Simulation summary

At the HSE06@PBE level, a sheet of Sn3ZnO4 in Amm2 (2 layers) (remark: doubtful) shows an IP of 5.36 eV. According to PBE, a (110) thin film of AlP (about 10 Å thick, with N for the outermost P) has an IP of 4.79 eV.